crystal; symmetry; case; theory; remark; result
stannite CdCu2Se4Sn; I-42m, tetragonal; -1.2% biaxial strain in the (100) plane; CHGNet 0.3.0 (machine-learned potential); without LO-TO splitting; maximum zone-center phonon frequency (no LO-TO splitting) 148 cm⁻¹
As6PbSn5; Cm, monoclinic; -; rVV10; -; lowest Γ-point phonon frequency excluding acoustic modes (imaginary reported as negative) 33.57 cm⁻¹
MgNiO2; Pmmm, orthorhombic; -1.5% uniaxial strain along [001]; rigid-ion Morse (force field); -; "highest zone-center phonon frequency of the computed cell 717.6 cm⁻¹; E_strain 1.844 meV per atom; uniaxial stress (tension positive) -4.332 GPa"
PdTa3; Cmmm, orthorhombic; -; PET-OMAD-S (machine-learned potential); -; formation enthalpy -0.15 eV/atom
CsLi2RbS4Zn2; C2, monoclinic; -; DD-PBE0; -; calculated band gap 4.46 eV
CHf2N2Ti; I4mm, tetragonal; -; PET-OMAD-S (machine-learned potential); -; "G_VRH 166.0 GPa; Young's modulus (Voigt–Reuss–Hill average) 406.7 GPa; elastic stiffness coefficient c11 458.6 GPa; elastic stiffness coefficient c12 181.3 GPa; elastic stiffness coefficient c13 96.60 GPa; elastic stiffness coefficient c33 554.0 GPa"
Ni6SbSn; P-6m2, hexagonal; -; WC; doubtful: it includes the strain energy of another functional's geometry; formation enthalpy -0.20 eV/atom
Cu2HgSnS2Se2; C2; -; DFT-PBEsol; -; bulk elastic modulus 68 GPa
As3In5NSb; R3m, rhombohedral; at 2 GPa; DFT-PBEsol; -; near-Fermi-level density of states (DOS, window half-width ≈ 0.2 eV) 0.096 states/eV per atom
Sr2NiP; Amm2; -; HSE12s; -; calculated band gap 0.00 eV
BeHg4S4Te; Imm2, orthorhombic; -; BEEF-vdW; -; cell volume per atom 26.4 Å³ per atom
As3GaIn3Sb; Amm2, orthorhombic; -; DFT-PBEsol; -; bulk elastic modulus 54 GPa
Hf2Si; I4/mcm, tetragonal; +1.2% biaxial strain in the (001) plane; DFT-PBEsol; -; "near-Fermi-level density of states (DOS, window half-width ≈ 0.2 eV) 0.388 states/eV per atom; E_strain 5.021 meV per atom; average in-plane stress (tensile positive) 3.654 GPa"
BrILu2S2; Pmm2, orthorhombic; -; DFT (LDA); -; calculated Eg (direct) 2.098 eV
TaIr; Cmcm; -; DFT-PBEsol; -; formation enthalpy -0.56 eV/atom
AlPSeSi; P3m1, trigonal; on the lattice of AlAsSiSe; r2SCAN+D3(BJ); -; "average nearest-neighbor distance 2.380 angstrom; P-site bond length averaged over the 3 nearest neighbours 2.340 angstrom"
Al2As2BSb; Imm2, orthorhombic; -; r2SCAN-L; -; formation enthalpy -0.22 eV/atom
Mo2Nb5V; C2, monoclinic; -4.5% uniaxial strain along [100]; PET-OMat-S (machine-learned potential); -; cell volume per atom 16.9 Å³ per atom
La2PTe; R-3m; -; hybrid DFT (HSE06); -; "near-Fermi-level density of states (DOS, window half-width ≈ 0.2 eV) 0.363 states/eV per atom; avg. Fermi velocity vF 6.203 10⁵ m/s; G_VRH 38.85 GPa; Young's modulus (Voigt–Reuss–Hill average) 97.75 GPa; elastic stiffness coefficient c11 116.1 GPa; elastic stiffness coefficient c12 34.03 GPa"
MoNbSi; Ima2, orthorhombic; -; TM; -; near-Fermi-level density of states (DOS, window half-width ≈ 0.2 eV) 0.820 states/eV per atom
Ba2LaO6Sb; Fm-3m, cubic; -; DFT (r2SCAN); -; formation enthalpy -2.85 eV/atom
Br2Cu2HgI2; P1, triclinic; -; HSE03+SOC; -; cell volume per atom 31.8 Å³ per atom
AsPS8Sc2; P1, triclinic; -; r2SCAN+D3(BJ); -; mean nearest-neighbour (NN) distance of arsenic for a coordination number of 4 2.165 angstrom
NaLiO2; P-6m2; -; r2SCAN+D3(BJ)-ATM; -; highest zone-center phonon frequency of the computed cell 741.2 cm⁻¹